Computed values

Compound & Space group & System & Functional & Remark & Overall reaction energy, normalized per atom removed [eV] \\
\hline
CuCl bulk & F-43m & etch reaction CuCl(s) + TMEDA(g) → CuCl(TMEDA)(g) (TMEDA = tetramethylethylenediamine) & r2SCAN+rVV10 & - & 0.28 \\
m-HfO2(-111) fluorinated to 18.3 F per nm² & - & reaction Hf* + 4 F* + 4 C2H6(g) → Hf vacancy + Hf(C2H5)4(g) + 4 HF(g) at a top Hf atom (originally bonded to 6 F; already out on the surface, 6.3 Å from its lattice site), rebuilt surface geometry, in-plane cell area 1.31 nm² & r2SCAN+rVV10 & this method missed its lab check on which materials etch; the surface has many rebuilt forms, and lower ones may exist; the surface is metastable, as it has a lower form & 12.75 \\
β-ZrF4(-111) slab & - & reaction Zr* + 4 F* + 3 HCOOH(g) → Zr vacancy + ZrF(HCOO)3(g) + 3 HF(g) at a top Zr atom (originally bonded to 6 F), A = 1.80 nm² per surface cell & r2SCAN+rVV10 & this method missed its lab check on which materials etch & 3.24 \\
CaF2 bulk & Fm-3m & etch reaction CaF2(s) + pyridine(g) → CaF2(py)(g) (py = pyridine) & RPBE//r2SCAN+rVV10 & only r2SCAN+rVV10 has a lab check's verdict & 2.32 \\